Task: estimate the SevenNet-0 (machine-learned potential) result for TaCsOBr4 (C2, monoclinic).
Answer: elastic Debye temperature 110.6 K

Task: estimate the PBEsol result for Rh2CuTi3 (Cmmm).
Answer: elastic Debye temperature 317.7 K

Task: estimate the MACE-MPA-0 (machine-learned potential) result for Pb3Si5 (Cm).
Answer: elastic Debye temperature 181.8 K

Q: What does r²SCAN give for AlNb (P6_3/mmc, hexagonal)?
A: The elastic Debye temperature is 447.6 K.

Task: estimate the PBEsol result for CoPtO2 (R-3m, rhombohedral).
Answer: elastic Debye temperature 466.0 K

Task: estimate the r²SCAN result for ordered Sc0.75In0.25N (Pmmm, orthorhombic).
Answer: elastic Debye temperature 740.1 K

Task: estimate the r²SCAN result for PbLa2SnO6 (R3).
Answer: elastic Debye temperature 289.7 K

Q: What does PBEsol give for AuNbTiHf (P4mm, tetragonal)?
A: The elastic Debye temperature is 247.9 K.

Task: estimate the PET-OMat-S (machine-learned potential) result for Al2Hf3B4 (R32, rhombohedral).
Answer: elastic Debye temperature 520.1 K

Q: What does HISS+SOC give for BaSrTe2O8 (R-3)?
A: The elastic Debye temperature is 203.6 K.

Q: What does PBEsol give for La2Ti2O7 (C2/m)?
A: The elastic Debye temperature is 312.4 K.

Q: What does r²SCAN give for TaP2 (P-1, triclinic)?
A: The elastic Debye temperature is 498.9 K.

Task: estimate the PET-OMAD-S (machine-learned potential) result for ordered Mg0.5Cd2.5Zn2Sn (I4/mmm, tetragonal).
Answer: elastic Debye temperature 163.8 K

Task: estimate the MACE-MPA-0 (machine-learned potential) result for SnSi5 (C2/m, monoclinic).
Answer: elastic Debye temperature 405.9 K

Q: What does HSE06 give for AuRbKBr3F (Pm, monoclinic)?
A: The elastic Debye temperature is 123.5 K.

Q: What does PBEsol give for W2GeP (P4mm, tetragonal)?
A: The elastic Debye temperature is 457.7 K.